DFT results

* ordinary Ge–Ge bond in the vicinity of the Ge(001)/GeO2 interface, 1.1 Å into the Ge from interface 1, total charge 0, reaction: Ge-Ge + HCl → Ge-Cl + H-Ge: RPBE (remark: one path at one site in one model; may include a change elsewhere in the stack; an end point may not be fully relaxed; the path dips below its end; not checked against measurements) ΔEFS vs. neutral site + HCl(g) 2.50 eV